DFT results

r²SCAN ΔSCF on HSE06 geometries predicts that a Ge atom (bonded to 4 O at 1.72 to 1.74 Å; 3.7 Å from the defect's centre; 3.1 Å into the amorphous GeO2 from the interface) at interstitial H (charge -1; 3.9 Å into the amorphous GeO2 from the interface) in a stack of GeO2 on (001) germanium (remark: atoms' shifts narrowly missed their lab check; one small model of the interface; a bond of the stack has broken) has a Ge 2p core-level shift (CLS) referenced to the same atom in the defect-free cell of -0.17 eV.
HSE06 ΔSCF on r²SCAN geometries gives the Ge–vacancy complex (Ge_{Y}–V_{O}) in cubic yttrium oxide (charge +3, on the Y site with 6 O at 2.25 to 2.33 Å, atom: Ge with 4 O at 1.79 to 1.84 Å, part of the defect) (remark: such values missed their lab check) a ΔE_B(Ge 2p) relative to Ge_Y (q = +1) of 0.52 eV.
r²SCAN ΔSCF on HSE06 geometries gives a Ge atom (bonded to 4 Si at 2.39 to 2.53 Å; 2.3 Å from the defect's centre; 0.5 Å into the Si0.75Ge0.25 from the interface) at a Ge vacancy (charge 0; 2.1 Å into the Si0.75Ge0.25 from the interface) in a stack of SiO2/strained-Si0.75Ge0.25(001) (in-plane lattice constant of Si) (remark: atoms' shifts narrowly missed their lab check; one small model of the interface; the alloy is an ordered stand-in) a Ge 2p XPS chemical shift relative to the average binding energy inside defect-free Si0.75Ge0.25 of -0.10 eV.
HSE06 ΔSCF predicts that a Ge atom (bonded to 1 F at 1.78 Å and 3 Ge at 2.45 to 2.46 Å; bonded to the added F; 0.7 Å into the Ge from the interface) at a Ge dangling bond (backed by three Ge) with added F (charge 0; 0.1 Å into the amorphous HfO2 from the interface) in a stack of HfO2 on (001) germanium (remark: atoms' shifts narrowly missed their lab check; one small model of the interface; includes a wider rearrangement of the stack; atoms move off their sites) has a Ge 2p CLS vs. the average BE inside defect-free Ge of 0.01 eV.